First-principles data

MnFeSe$_{2}$ in P-4m2; r²SCAN+rVV10; per-atom electron population of the occupied Mn(3d) states: 5.5; manganese 3d band centre (filled states only, valence band top at zero): -2.82 eV; per-atom electron population of the occupied Fe(3d) states: 6.5; iron 3d band centre (filled states only, valence band top at zero): -3.05 eV; per-atom electron population of the occupied Se(4p) states: 4.8; selenium 4p band centre (filled states only, valence band top at zero): -3.40 eV
Ac$_{4}$MgCr$_{3}$O$_{12}$ in P-1; r²SCAN+U; per-atom electron population of the occupied Cr(3d) states: 4.0; chromium 3d band centre (filled states only, valence band top at zero): -2.76 eV; per-atom electron population of the occupied Ac(6d) states: 1.1; actinium 6d band centre (filled states only, valence band top at zero): -3.54 eV; per-atom electron population of the occupied Ac(5f) states: 0.4; actinium 5f band centre (filled states only, valence band top at zero): -3.11 eV
half-Heusler TbPtSb; r2SCAN; per-atom electron population of the occupied Tb(5d) states: 2.2; terbium 5d band centre (filled states only, valence band top at zero): -3.01 eV; per-atom electron population of the occupied Pt(5d) states: 9.0; platinum 5d band centre (filled states only, valence band top at zero): -3.78 eV; per-atom electron population of the occupied Sb(5s) states: 1.6; antimony 5s band centre (filled states only, valence band top at zero): -10.11 eV
MgFeAl$_{4}$ in Pmma; r2SCAN; per-atom electron population of the occupied Fe(3d) states: 7.2; occupied Fe 3d band center relative to the Fermi level: -1.89 eV; per-atom electron population of the occupied Al(3p) states: 2.4; occupied Al 3p band center relative to the Fermi level: -3.72 eV
CaAl2Si2-type BaMg2As2 in P-3m1; r²SCAN+rVV10; per-atom electron population of the occupied Ba(5p) states: 6.0; barium 5p band centre (filled states only, valence band top at zero): -12.90 eV; per-atom electron population of the occupied As(4s) states: 1.8; arsenic 4s band centre (filled states only, valence band top at zero): -9.61 eV; per-atom electron population of the occupied As(4p) states: 5.0; arsenic 4p band centre (filled states only, valence band top at zero): -1.55 eV
C12H8N2O9P2VZn2 in P-1; r²SCAN+rVV10; per-atom electron population of the occupied V(3d) states: 3.1; vanadium 3d band centre (filled states only, valence band top at zero): -3.57 eV; per-atom electron population of the occupied C(2p) states: 2.6; carbon 2p band centre (filled states only, valence band top at zero): -5.89 eV; per-atom electron population of the occupied P(3p) states: 1.0; phosphorus 3p band centre (filled states only, valence band top at zero): -7.12 eV
Rb$_{2}$TcClF$_{5}$ in I4mm; r2SCAN; per-atom electron population of the occupied Rb(4p) states: 6.0; rubidium 4p band centre (filled states only, valence band top at zero): -9.26 eV; per-atom electron population of the occupied Tc(4d) states: 4.6; technetium 4d band centre (filled states only, valence band top at zero): -3.17 eV; per-atom electron population of the occupied Cl(3p) states: 5.5; chlorine 3p band centre (filled states only, valence band top at zero): -2.20 eV
RaSe$_{3}$ in P-42$_{1}$m; r²SCAN+rVV10; per-atom electron population of the occupied Se(4p) states: 4.6; selenium 4p band centre (filled states only, valence band top at zero): -2.44 eV
ScPdCu$_{4}$ in F-43m; r2SCAN; per-atom electron population of the occupied Sc(3d) states: 1.9; occupied Sc 3d band center relative to the Fermi level: -2.47 eV; per-atom electron population of the occupied Pd(4d) states: 9.4; occupied Pd 4d band center relative to the Fermi level: -2.91 eV; per-atom electron population of the occupied Cu(3d) states: 9.7; occupied Cu 3d band center relative to the Fermi level: -3.24 eV
AgZnAsS$_{3}$ in Cc; r2SCAN; per-atom electron population of the occupied Ag(4d) states: 9.9; silver 4d band centre (filled states only, valence band top at zero): -2.85 eV; per-atom electron population of the occupied Zn(3d) states: 10; zinc 3d band centre (filled states only, valence band top at zero): -6.54 eV; per-atom electron population of the occupied As(4s) states: 1.8; arsenic 4s band centre (filled states only, valence band top at zero): -10.25 eV
Hf$_{6}$AuIn in Pm-3; r2SCAN; per-atom electron population of the occupied In(5p) states: 2.5; occupied In 5p band center relative to the Fermi level: -2.65 eV
Hf4NbIr3 in I4/mmm; r2SCAN; per-atom electron population of the occupied Hf(5d) states: 2.9; occupied Hf 5d band center relative to the Fermi level: -2.81 eV; per-atom electron population of the occupied Nb(4d) states: 4.7; occupied Nb 4d band center relative to the Fermi level: -1.34 eV; per-atom electron population of the occupied Ir(5d) states: 7.9; occupied Ir 5d band center relative to the Fermi level: -3.39 eV